DFT results

| Formula | Case | Theory | Remark | E_b,H (positive if bound) w.r.t. interstitial H 1.8 Å into amorphous Si₃N₄ at E_F = GaN mid-gap [eV] | Energy gained by binding H, relative to interstitial H 1.8 Å into a-Si₃N₄, for E_F at the GaN conduction-band edge [eV] |
|---|---|---|---|---|---|
| H-decorated N dangling bond with two Si neighbours near the interface of Si₃N₄ on the polar surfaces of GaN | amorphous Si₃N₄ on GaN(0001) (Ga face), interface no. 1, 3.3 Å from the interface into the Si₃N₄ | DFT-HSE06 | one site in one model; the defect moves or rebonds away from this site; a lower structure may be missing; not checked against measurements | -0.24 | -0.24 |